{"compound": "clean Ru(0001) surface", "system": "reaction Ru(EtCp)2 → C14H17Ru* + H* (by C-H scission; Ru(EtCp)2 = bis(ethylcyclopentadienyl)ruthenium) at a full inhibitor layer of 1,2-ethanedithiol (bound by ethanedithiol → C2H5S2* + ½ H2; 3.2 per nm²), less one molecule per cell,, 1.57 nm² cell, gas at 10 Pa", "method": "transition-state theory on optB88-vdW//r²SCAN+rVV10", "remark": "not checked against measurements; with estimated vibrations", "E_a(from adsorbed state, 250 °C) in the Arrhenius rate law [eV]": 0.48, "base-10 logarithm of the unimolecular rate constant from the adsorbed state in s⁻¹ at 250 °C": 8.2, "log10 of the rate constant of the reverse reaction in s⁻¹ at 250 °C": 7.1, "base-10 logarithm of the reactive sticking coefficient, 250 °C": 0.0}
{"compound": "amorphous WO3 slab with a surface OH density of 4.1 per nm², modeling the native oxide on tungsten", "system": "reaction Ru(cymene)(chd) → Ru(cymene)* + chd (Ru(cymene)(chd) = (1,3-cyclohexadiene)(p-cymene)ruthenium), 1.46 nm² cell, gas at 10 Pa", "method": "transition-state theory on r²SCAN+rVV10", "remark": "this method missed its lab check on sticking probabilities; a lower path may exist; an electron probably moves on adsorption; an upper limit; from a constrained structure, not a true saddle; one patch of a glass that a learned potential made; the adsorbed molecule is an ion; with estimated vibrations", "E_a(from adsorbed state, 250 °C) in the Arrhenius rate law [eV]": 1.93, "log10(ν / s⁻¹) of the reaction out of the adsorbed state at 250 °C": 13.5, "base-10 logarithm of the unimolecular rate constant from the adsorbed state in s⁻¹ at 250 °C": -5.1}
{"compound": "clean TiN(100) surface", "system": "reaction Si(nPr)Cl3 → Si(nPr)Cl2* + Cl* (Si(nPr)Cl3 = trichloro(propyl)silane), 1.16 nm² cell, gas at 10 Pa", "method": "transition-state theory on rev-vdW-DF2//r²SCAN+rVV10", "remark": "this method missed its lab check on sticking probabilities", "E_a(from adsorbed state, 250 °C) in the Arrhenius rate law [eV]": 0.17, "base-10 logarithm of the unimolecular rate constant from the adsorbed state in s⁻¹ at 250 °C": 11.3, "log10 of the rate constant of the reverse reaction in s⁻¹ at 250 °C": 9.4, "log10 of the forward rate per site in s⁻¹ at 250 °C, ignoring the reverse reaction": 4.2}
{"compound": "amorphous Ta2O5 with 4.7 OH/nm²", "system": "reaction [C2H5O]* + Ru(EtCp)2 → EtCp* + [C2H5O]Ru(EtCp) (Ru(EtCp)2 = bis(ethylcyclopentadienyl)ruthenium) at a full inhibitor layer of ethanol (bound by EtOH + OH* → C2H5O* + H2O; 4.7 per nm²), 1.27 nm² cell, gas at 10 Pa", "method": "transition-state theory on optB88-vdW//r²SCAN+rVV10", "remark": "not checked against measurements; from a constrained structure, not a true saddle; one patch of a glass that a learned potential made; the products lie above the transition state; the slab has a lower form; with estimated vibrations", "E_a(from adsorbed state, 250 °C) in the Arrhenius rate law [eV]": 2.69, "base-10 logarithm of the unimolecular rate constant from the adsorbed state in s⁻¹ at 250 °C": -13.9, "base-10 logarithm of the reactive sticking coefficient, 250 °C": -25.0}
{"compound": "clean Cu(111) surface", "system": "reaction CH3O3S* + H2 → MeSO3H + H* at a full inhibitor layer of methanesulfonic acid (bound by MeSO3H → CH3SO3* + ½ H2; 5.4 per nm²), 1.48 nm² cell, gas at 10 Pa", "method": "transition-state theory on optB88-vdW//r²SCAN+rVV10", "remark": "r2SCAN+rVV10 missed its lab check on layers' densities and losses", "E_a(from adsorbed state, 250 °C) in the Arrhenius rate law [eV]": 0.47, "base-10 logarithm of the unimolecular rate constant from the adsorbed state in s⁻¹ at 250 °C": 7.9, "log10 of the rate constant of the reverse reaction in s⁻¹ at 250 °C": 4.6, "−k_B d ln k_des/d(1/T) of the gaseous product at 250 °C [eV]": 0.93, "log10 k_des (k_des in s⁻¹) for the gaseous product at 250 °C": 9.8, "base-10 logarithm of the reactive sticking coefficient, 250 °C": -9.8}
{"compound": "hydroxylated monoclinic ZrO2(-111), with 4.5 bridging OH per nm²", "system": "reaction O-H* + Ru(EtCp)2 → O-Ru(EtCp)* + EtCpH (Ru(EtCp)2 = bis(ethylcyclopentadienyl)ruthenium) at a full inhibitor layer of acetic acid (bound by AcOH + OH* → C2H3O2* + H2O; 4.5 per nm²), less one molecule per cell,, 1.33 nm² cell, gas at 10 Pa", "method": "transition-state theory on optB88-vdW//r²SCAN+rVV10", "remark": "not checked against measurements; with estimated vibrations", "E_a(from adsorbed state, 250 °C) in the Arrhenius rate law [eV]": 2.81, "base-10 logarithm of the unimolecular rate constant from the adsorbed state in s⁻¹ at 250 °C": -14.6, "log10 of the rate constant of the reverse reaction in s⁻¹ at 250 °C": 5.8, "base-10 logarithm of the reactive sticking coefficient, 250 °C": -21.4}
{"compound": "fluorine-functionalized amorphous HfO2 at a coverage of 6.7 F/nm²", "system": "reaction F* + BuSH → SBu* + HF (BuSH = butanethiol), 1.19 nm² cell, gas at 10 Pa", "method": "transition-state theory on r²SCAN+rVV10", "remark": "this method missed its lab check on sticking probabilities; includes a rearrangement of the surface; one patch of a glass that a learned potential made; the slab has a lower form", "E_a(from adsorbed state, 250 °C) in the Arrhenius rate law [eV]": 1.41, "log10(ν / s⁻¹) of the reaction out of the adsorbed state at 250 °C": 12.7, "base-10 logarithm of the unimolecular rate constant from the adsorbed state in s⁻¹ at 250 °C": -0.9}
{"compound": "SiOCH, modeled as methylated amorphous SiO2 with 2.8 Si-CH3 and 1.4 OH per nm²", "system": "reaction O-H* + Mo(MeCp)(CO)2(NO) → O-Mo(CO)2(NO)* + MeCpH (Mo(MeCp)(CO)2(NO) = dicarbonyl(methylcyclopentadienyl)(nitrosyl)molybdenum), 1.45 nm² cell, gas at 10 Pa", "method": "transition-state theory on ωB97M-V//r²SCAN+rVV10", "remark": "r2SCAN+rVV10 missed its lab check on sticking probabilities; one patch of a glass that a learned potential made; the slab may have a lower form", "E_a(from adsorbed state, 250 °C) in the Arrhenius rate law [eV]": 1.55, "base-10 logarithm of the unimolecular rate constant from the adsorbed state in s⁻¹ at 250 °C": -2.4, "log10 of the rate constant of the reverse reaction in s⁻¹ at 250 °C": 7.1, "base-10 logarithm of the reactive sticking coefficient, 250 °C": -13.1}
{"compound": "amorphous Al2O3 with 7.2 OH/nm²", "system": "reaction O-H* + MoO2Cl2 → O-MoO2Cl* + HCl at a full inhibitor layer of HCOOH (bound by HCOOH + OH* → CHO2* + H2O; 4.5 per nm²), less one molecule per cell,, 1.11 nm² cell, gas at 10 Pa", "method": "transition-state theory on rev-vdW-DF2//r²SCAN+rVV10", "remark": "not checked against measurements; an unconfirmed saddle; one patch of a glass that a learned potential made; the slab has a lower form; with estimated vibrations", "E_a(from adsorbed state, 400 °C) in the Arrhenius rate law [eV]": 1.20, "base-10 logarithm of the unimolecular rate constant from the adsorbed state in s⁻¹ at 400 °C": 4.3, "log10 of the rate constant of the reverse reaction in s⁻¹ at 400 °C": 9.7, "base-10 logarithm of the reactive sticking coefficient, 400 °C": -8.6}
{"compound": "a-Si3N4 surface bearing 4.3 NH2 groups and 4.3 NH groups per nm²", "system": "reaction [C4H10O3Si]H* + RuO4 → [C4H10O3Si]ORuO2(OH)* at a full inhibitor layer of butyltrihydroxysilane (bound by Si(nBu)(OH)3 + NH2* → SiC4H11O3* + NH3; 3.4 per nm²), less one molecule per cell,, 1.16 nm² cell, gas at 10 Pa", "method": "transition-state theory on rev-vdW-DF2//r²SCAN+rVV10", "remark": "not checked against measurements; its edge-sharing tetrahedra may be unusually reactive; one patch of a glass that a learned potential made; the reference layer relaxed to a lower form; the slab has a lower form; with estimated vibrations", "E_a(from adsorbed state, 250 °C) in the Arrhenius rate law [eV]": 1.13, "base-10 logarithm of the unimolecular rate constant from the adsorbed state in s⁻¹ at 250 °C": 1.7, "log10 of the rate constant of the reverse reaction in s⁻¹ at 250 °C": 0.5, "base-10 logarithm of the reactive sticking coefficient, 250 °C": -8.2}
{"compound": "clean W(110) surface", "system": "reaction C6H6N* + H2 → aniline + H* at a full inhibitor layer of aniline (bound by aniline → C6H6N* + ½ H2; 2.0 per nm²), 1.48 nm² cell, gas at 10 Pa", "method": "transition-state theory on rev-vdW-DF2//r²SCAN+rVV10", "remark": "r2SCAN+rVV10 missed its lab check on layers' densities and losses; a barrierless path may exist; includes a rearrangement of the surface; the adsorbed molecule has a nearly broken bond; the saddle covers only part of the step", "E_a(from adsorbed state, 250 °C) in the Arrhenius rate law [eV]": 0.13, "base-10 logarithm of the unimolecular rate constant from the adsorbed state in s⁻¹ at 250 °C": 11.7}
{"compound": "amorphous TiO2 with 4.1 OH/nm²", "system": "reaction O-H* + Ti(NMe2)4 → O-Ti(NMe2)3* + HNMe2 (Ti(NMe2)4 = tetrakis(dimethylamido)titanium) at a full inhibitor layer of acetic acid (bound by AcOH + OH* → C2H3O2* + H2O; 4.1 per nm²), less one molecule per cell,, 1.46 nm² cell, gas at 10 Pa", "method": "transition-state theory on rev-vdW-DF2//r²SCAN+rVV10", "remark": "not checked against measurements; from a constrained structure, not a true saddle; one patch of a glass that a learned potential made; with estimated vibrations", "E_a(from adsorbed state, 250 °C) in the Arrhenius rate law [eV]": 0.16, "base-10 logarithm of the unimolecular rate constant from the adsorbed state in s⁻¹ at 250 °C": 6.1, "log10 of the rate constant of the reverse reaction in s⁻¹ at 250 °C": -1.3, "base-10 logarithm of the reactive sticking coefficient, 250 °C": -6.8}